Simulation summary

PBE run on ZrNbZn₂ [Amm2] finished: density of states N(E) averaged over approximately E_F ± 0.2 eV = 1.126 states/eV per atom, mean Fermi speed = 2.764 10⁵ m/s
PBEsol run on CuSnO₂, two-dimensional structure (remark: doubtful) finished: density of states N(E) averaged over approximately E_F ± 0.2 eV = 0.238 states/eV per atom
PW91 run on Ta₇W [Im3̄m] finished: density of states N(E) averaged over approximately E_F ± 0.2 eV = 1.234 states/eV per atom
PBE+D3(BJ) run on SnPtSe₄ [C2/m], (100) biaxial strain, ε = -1.2% (remark: doubtful) finished: density of states N(E) averaged over approximately E_F ± 0.2 eV = 0.086 states/eV per atom
r2SCAN run on WMn [Pm-3m] (remark: not the ground state) finished: density of states N(E) averaged over approximately E_F ± 0.2 eV = 0.964 states/eV per atom, mean Fermi speed = 4.326 10⁵ m/s, spin polarization around the Fermi energy = 60.29 %, maximum local spin moment = 1.962 Bohr magnetons
SCAN run on Ta2NbSi6 [C222] finished: density of states N(E) averaged over approximately E_F ± 0.2 eV = 0.340 states/eV per atom
LDA run on NbWSe₄ [P6̄m2] finished: density of states N(E) averaged over approximately E_F ± 0.2 eV = 0.465 states/eV per atom
LDA (VWN) run on NiSbTe₄ [P2/m], (010) biaxial strain, ε = -1.6% finished: density of states N(E) averaged over approximately E_F ± 0.2 eV = 0.596 states/eV per atom